Simulation summary

| compound | system | theory | remark | average initial-state O 1s core-level binding energy shift relative to the same atoms in the defect-free structure [eV] |
|---|---|---|---|---|
| amorphous InGaZnO$_{4}$ | 22 O atoms (those within 4 Å of the defect) at an O vacancy holding one H (charge -1; as H on metal; the missing O was bonded to 1 In, 1 Ga and 1 Zn; nearest metals Ga at 1.4 Å, In at 1.7 Å, Zn at 2.2 Å, Zn at 3.3 Å and In at 3.5 Å) | r2SCAN | not checked against measurements; a learned potential made the glass; metals trap two of the electrons, and in HSE06 such forms are almost never as stable as charge +1; without the cell's charged background, about 0.2 eV higher per unit of positive charge | -0.02 |